compound; case; method; remark; result
the gas-phase reaction Zr(NMe2)3(OtBu) → Zr(NMe2)3 + OtBu; -; ωB97M-V//PBE0-D3(BJ); not checked against measurements; "bond-breaking enthalpy at 298 K 496.0 kJ mol⁻¹; Gibbs energy change on reaction at 298 K and 1 bar 444 kJ mol⁻¹; Gibbs energy change on reaction at 500 K and 1 bar 404 kJ mol⁻¹; Gibbs energy change on reaction at 700 K and 1 bar 364 kJ mol⁻¹"
the gas-phase reaction Fe(CO)4(thf) → Fe(CO)4 + THF; thf: tetrahydrofuran; ωB97M-V//PBE0-D3(BJ); "this method missed its lab check; unsure, as CCSD(T) disagrees; a ground state's spin is unsure"; "bond-breaking enthalpy at 298 K 65.5 kJ mol⁻¹; Gibbs energy change on reaction at 298 K and 1 bar 9 kJ mol⁻¹; Gibbs energy change on reaction at 500 K and 1 bar -30 kJ mol⁻¹; Gibbs energy change on reaction at 700 K and 1 bar -70 kJ mol⁻¹"
gas-phase reaction Ru(PhEt)(chd) → Ru(PhEt) + chd; PhEt: ethylbenzene, chd: 1,3-cyclohexadiene; ωB97M(2)//PBE0-D3(BJ); "not checked against measurements; far from the other functionals"; bond-breaking enthalpy at 298 K 403.9 kJ mol⁻¹
the gas-phase reaction SbCl2(NEt2) → SbCl2 + NEt2; -; PBE0-D3(BJ); not checked against measurements; "bond-breaking enthalpy at 298 K 221.9 kJ mol⁻¹; entropy of reaction at 298 K and 1 bar 180 J/(mol K)"